Boltzmann equation in r2SCAN+U predicts that MgNiO2 [P4/mmm] (temperature: 300) (remark: without scattering by spins) has a smallest principal value of the lattice thermal conductivity tensor at 300 K from the Boltzmann transport equation with r²SCAN+U of 42.66 W/(m K) and a κ_lat anisotropy ratio (max/min) at 300 K from BTE calculations using r2SCAN with a Hubbard U correction of 1.10.